First-principles data

RbK4AuAs2 in R-3m; DFT (PBEsol); shear modulus (Hill average) 7.51 GPa; Young's modulus (Hill average) 19.99 GPa; elastic constant C11 36.14 GPa; elastic constant C12 16.06 GPa; elastic constant C13 6.94 GPa